* BiAsSb<sub>6</sub>Se<sub>12</sub> (space group #6): PBE+D3(BJ) minimum distance from Bi to its nearest neighbors 2.892 Å, longest Bi–neighbour distance in the first coordination sphere 2.972 Å
* Bi<sub>4</sub>Te<sub>3</sub>SSe<sub>2</sub> (space group #6): PBE+D3(BJ) minimum distance from Bi to its nearest neighbors 2.741 Å, longest Bi–neighbour distance in the first coordination sphere 3.261 Å
* β-bismuth fluoride: GGA-PBEsol (remark: doubtful) minimum distance from Bi to its nearest neighbors 2.370 Å, longest Bi–neighbour distance in the first coordination sphere 2.489 Å
* rhombohedral AlBiO<sub>3</sub> (space group #161): r²SCAN (remark: doubtful) minimum distance from Bi to its nearest neighbors 2.305 Å, longest Bi–neighbour distance in the first coordination sphere 2.522 Å
* kyawthuite (bismuth antimonate): GGA-PBEsol minimum distance from Bi to its nearest neighbors 2.173 Å, longest Bi–neighbour distance in the first coordination sphere 2.311 Å
* BiSbSeTe<sub>2</sub> (space group #8): PBE+D3(BJ) minimum distance from Bi to its nearest neighbors 3.038 Å, longest Bi–neighbour distance in the first coordination sphere 3.177 Å
* Bi<sub>2</sub>SbGaTe<sub>6</sub> (space group #8): rev-vdW-DF2 minimum distance from Bi to its nearest neighbors 3.082 Å, longest Bi–neighbour distance in the first coordination sphere 3.295 Å
* Bi<sub>2</sub>Sb<sub>2</sub>Se<sub>3</sub>Te<sub>3</sub> (space group #8): PBE+D3(BJ) minimum distance from Bi to its nearest neighbors 2.861 Å, longest Bi–neighbour distance in the first coordination sphere 3.249 Å
* BiCo<sub>2</sub>AuO<sub>4</sub> (space group #12): GGA-PBEsol minimum distance from Bi to its nearest neighbors 2.343 Å, longest Bi–neighbour distance in the first coordination sphere 2.343 Å
* Bi<sub>2</sub>Hg<sub>3</sub>S<sub>2</sub>Cl<sub>8</sub> (space group #12): r²SCAN+D3(BJ) minimum distance from Bi to its nearest neighbors 2.602 Å, longest Bi–neighbour distance in the first coordination sphere 3.084 Å
* GeBiSbTe4 (space group C2/m): GGA-PBE minimum distance from Bi to its nearest neighbors 3.094 Å, longest Bi–neighbour distance in the first coordination sphere 3.385 Å
* BiCs (space group #14): GGA-PBE minimum distance from Bi to its nearest neighbors 3.069 Å, longest Bi–neighbour distance in the first coordination sphere 3.092 Å
* beta-bismuth monoiodide: PBE+D3(BJ) minimum distance from Bi to its nearest neighbors 3.038 Å, longest Bi–neighbour distance in the first coordination sphere 3.127 Å
* Bi<sub>2</sub>PtIn<sub>2</sub> (space group #15): GGA-PBE minimum distance from Bi to its nearest neighbors 2.928 Å, longest Bi–neighbour distance in the first coordination sphere 2.953 Å
* BiSbTe<sub>3</sub> (space group #9): GGA-PBE minimum distance from Bi to its nearest neighbors 3.010 Å, longest Bi–neighbour distance in the first coordination sphere 3.784 Å
* Bi<sub>2</sub>Sb<sub>2</sub>S<sub>3</sub>Te<sub>3</sub> (space group #8): PBE+D3(BJ) minimum distance from Bi to its nearest neighbors 2.742 Å, longest Bi–neighbour distance in the first coordination sphere 3.209 Å